formula & space group & system & functional & remark & surface energy [J/m2] \\
\hline
Li4MgPd6Ag4Si16 & F-43m & (111) surface & r2SCAN & - & 0.98 \\
Zr3Rh(210) surface & I-42m & - & r2SCAN & - & 1.70 \\
PbS(211) surface & Pnma & - & r²SCAN+rVV10 & perhaps lowered by a distortion & 0.38 \\
stannite-type CuZn2InS4(001) surface & - & - & r²SCAN+rVV10 & - & 0.88 \\
Sc3AuO(112) surface & I4/mcm & - & r2SCAN & - & 1.68 \\
Sc2CSb & P63/mmc & (20-23) surface & r2SCAN & - & 1.25 \\
Ta3S4(10-10) surface & P6_3/m & - & r²SCAN+rVV10 & - & 0.99 \\
La3SnN & Pm-3m & (110) surface & r2SCAN & - & 0.92 \\
ErUPt6(001) surface & P4/mmm & - & r²SCAN+rVV10 & - & 2.26 \\
Bi6IrO12(21-31) surface & R-3 & - & r2SCAN & perhaps lowered by a distortion & 0.43 \\
Gd6FeBi2(21-30) surface & P-62m & - & r2SCAN & - & 0.90 \\
BaSn(BO3)2 & R-3 & (10-17) surface & r2SCAN & - & 0.85 \\
H-LaBO3(11-1) surface & P2_1/m & - & r²SCAN+rVV10 & - & 0.80 \\
ZnAl4As4Se & R3m & (0001) surface & r2SCAN & may be polar & 1.02 \\
HfTiN & Pmn21 & (111) surface & r2SCAN & - & 2.24 \\
CaCdZn2Se4 & I-42m & (103) surface & r²SCAN+rVV10 & - & 0.55 \\
Ba2LuBiO6(11-20) surface & R-3 & - & r2SCAN & - & 1.22 \\
ordered Hg0.8Zn0.2Se(11-20) surface & R3m & - & r2SCAN & - & 0.20 \\
CuMgAuSiTe4(103) surface & I-4 & - & r²SCAN+rVV10 & may be polar & 0.41 \\
MgIr2(11-23) surface & P6_3/mmc & - & PBEsol & - & 2.20 \\
Y6C2O2N(10-1) surface & C2/m & - & r2SCAN & - & 1.05 \\
ε-VO(PO4) & Cc & (111) facet & r2SCAN & may be polar & 0.73 \\
Ag2S3(010) surface & Fdd2 & - & r2SCAN & perhaps lowered by a distortion & 0.21 \\
Mg2ZnTe3(33-1) surface & Cc & - & r²SCAN+rVV10 & - & 0.45 \\